Simulation summary

According to Boltzmann equation in r2SCAN+U, Ni4TiGeO8 (F-43m) (remark: without scattering by spins) has a ratio of κph along the most conductive direction to that along the least conductive (300 K, Boltzmann equation, r²SCAN+U) of 1.00, a lattice thermal conductivity along the least conductive direction at 300 K (BTE, r2SCAN+U) of 26.38 W/m-K and an isotropically averaged lattice contribution to the thermal conductivity at 300 K (DFT+U, r2SCAN functional) of 26.4 W/m-K. At the DFT-r2SCAN level, LuAlO3 (Pnma) shows a LTC in the direction of easiest heat flow at 300 K from the phonon Boltzmann equation at the r2SCAN level of 11.55 W/m-K and a κL(isotopically pure)/κL(natural) − 1 (r2SCAN, 300 K) of 0.32 %. At the r2SCAN+rVV10 level, RuIn3 (P42/mnm) shows a bulk modulus B0 of 99 GPa. At the Meep, on r2SCAN with the gap of HSE06 level, PbMg2O4 (No. 55) shows a WGP ER (λ = 193 nm) of 13.8 dB and a pass-axis transmittance of the wire grid at 193 nm of 45 %.